Calculated properties

Formula; Case; Method; Remark; Result
low-cristobalite SiO2(101) with 4.9 single silanol groups per square nanometre; "reaction O-HfCl3* + MeNH2 → O-HfCl2(NHMe)* + HCl (co-reactant's ligand exchange; following O-H* + HfCl4 → O-HfCl3* + HCl; the grafted Hf is bonded to one O and one OH of the surface), A = 1.63 nm² per surface cell"; ωB97M-V//r2SCAN+rVV10; "r2SCAN+rVV10 missed its lab check on barriers; a lower path may exist; the saddle may be that of another motion"; "barrier height referenced to the adsorbed state 2.06 eV; energy of the transition state above the separated reactants 0.68 eV; backward barrier from the adsorbed products 0.09 eV; overall kinetic barrier for reaction and desorption (largest cumulative climb between any state and a later one) 2.25 eV"
Si(100)-(2×1) with a monolayer of hydrogen (one H on every dimerized Si); reaction Si-H* + GaEt3 → Si-GaEt2* + C2H6 (ligand exchange on a hydrogen-ended surface), in-plane supercell area of 1.18 nm²; rev-vdW-DF2//r2SCAN+rVV10; not checked against measurements; "E_act (adsorbed reactants → TS) 0.88 eV; ΔE_TS (vs. separated reactants) 0.23 eV; backward activation energy from the adsorbed product complex 1.53 eV; overall kinetic barrier (largest E_later − E_earlier over all pairs of states, counting desorption) 0.88 eV"